We ran r²SCAN+rVV10 on sulfur-substituted ZnO in the wurtzite structure at an anion-site concentration of 4.17% (Zn48O46S2 cell at its equilibrium lattice parameters) (remark: the same calculation in HSE06 missed its lab check) and found that its calculated E_gap (counting any defect levels) is 1.23 eV.